Simulation summary

When a sheet of Hf3ZrS8 is calculated with rev-vdW-DF2, the ionization energy is 6.71 eV.
When a sheet of HfSe2 in P63/mmc (3 layers) is calculated with PBE+D3(BJ), the ionization energy is 5.89 eV.